DFT results

Within ωB97M-V//ωB97X-D3(BJ), the gas-phase dissociation InH2(SiMe3)⁻ → InH2 + SiMe3⁻ (remark: not checked against measurements) is found to have an energy of dissociation at 0 K of 2.48 eV.